We ran DFT-r2SCAN on the (081) surface of V5B6 in Cmmm and found that its surface energy σ is 3.59 J m-2. We ran DFT-r2SCAN on the (310) surface plane of KPt4Ge12 (potassium platinum germanide) in Im-3 and found that its surface energy σ is 0.83 J m-2.